Simulation summary

r2SCAN+D4 run on GaN2Cl3 in P63mc finished: V/N = 26 Å³/atom
r2SCAN+rVV10 run on CsAuTe2 in P4/mbm finished: V/N = 38 Å³/atom